Task: estimate the HSE06 hybrid DFT result for O interstitial near SiO2 on polar-face 4H-SiC (SiO2/4H-SiC interface 1 (Si face, (0001)), 7.2 Å into the 4H-SiC, bonded to 1 C and 2 Si for q = +2, to 4 Si for q = -2) (remark: one site in one model; its depth differs with its charge; this method missed its lab check).
Answer: disproportionation energy U_eff for 2 D^q → D^(q+1) + D^(q−1), q = +1 0.44 eV and disproportionation energy U_eff for 2 D^q → D^(q+1) + D^(q−1), q = 0 3.88 eV